With r2SCAN, we obtain for ordered BaHf0.5Zr0.5O3 (R-3m, rhombohedral) a heat of formation of -3.62 eV atom⁻¹.
With r²SCAN+rVV10, we obtain for ordered Cd0.5Zn0.5Cl2 (P2/c, monoclinic) a heat of formation of -1.41 eV atom⁻¹.
With r²SCAN+U, we obtain for Fe2Mn3O8Si (Imm2, orthorhombic) a heat of formation of -2.05 eV atom⁻¹.
Calculations on BaC4Rb2 (P-3m1, trigonal) with r2SCAN yield a heat of formation of 0.13 eV atom⁻¹.
Calculations on D019 Ir3Mo with PBE yield a heat of formation of -0.34 eV atom⁻¹.
Calculations on Fe4LiNiO8 (R3m, rhombohedral) with r2SCAN yield a heat of formation of -1.59 eV atom⁻¹.
Calculations on LaLiMnTe3 (P6322, hexagonal) with r2SCAN yield a heat of formation of -1.20 eV atom⁻¹.
With r²SCAN+rVV10, we obtain for α-ZrNI (Pmmn) a heat of formation of -1.67 eV atom⁻¹.
With r2SCAN, we obtain for B2CrRe3 (Pmc21, orthorhombic) a heat of formation of -0.26 eV atom⁻¹.
Calculations on KNO3 (Pmmn, orthorhombic) with PBE yield a heat of formation of -0.98 eV atom⁻¹. Experimentally, KNO3 (niter, Pnma) has a formation enthalpy of -492.7 kJ/mol (298.15 K).
Calculations on CoFe2Sc (R-3m, rhombohedral) with r2SCAN yield a heat of formation of -0.17 eV atom⁻¹.
Calculations on AlLiSe2 (I-42d, tetragonal) with r2SCAN yield a heat of formation of -1.27 eV atom⁻¹.